Calculations on MgO/NiO/MgO/Pd(100) at +1.5% strain with VASP (PBE+U) yield a φ of 3.32 eV, an ordering energy (ΔE_ord) of 71.1 meV, a film stress of -12.6 N/m and an interface separation work (W_sep) of 0.715 J/m².

Calculations on Ag(100)|MgO|NiO|NiO with PBE+U yield a φ of 3.54 eV, an ordering energy (ΔE_ord) of 65.1 meV, a film stress of -2.23 N/m and an interface separation work (W_sep) of 0.359 J/m².